Simulation summary

Calculations on YbAgSi (P-62m) with r2SCAN yield a net magnetic moment of 0.15 μB/atom.

With r²SCAN with HSE06 band edges, we obtain for interstitial U in UO2Cl2 (Pnma) (remark: further charges may be stable) a transition level above valence band (+1/0) of 2.14 eV and a transition level below conduction band (+1/0) of 1.29 eV.

Calculations on the (001) facet of Ba₃Te₄O₁₁ (P1̄) (outermost layer O (out of BaO₃), subsurface Te, BaO₂ (out of BaO₃) and O) with r2SCAN yield a tensile surface stress averaged over directions of 0.2 N/m.

With r2SCAN, we obtain for a neutral V_Pt center in Sr₂Pt₃ZnSi₄ (P4̄m2) (Wyckoff 1a, (x, y, z) = (0, 0, 0), Pt-rich chemical potentials) a unrelaxed formation energy of 2.52 eV and a change of net moment of 0.0 μB.